Calculated properties

Zr2CoNi (P21/m), Al substituting for Co, 12.5% Al
functional: LDA
D(E) averaged from about 0.4 eV below to about 0.4 eV above EF: 0.811 states/eV per atom

Li2ReO3 (R-3c, #167)
functional: HSE06
D(E) averaged from about 0.4 eV below to about 0.4 eV above EF: 0.003 states/eV per atom
maximum spin magnetic moment on a single atom: 1.828 μB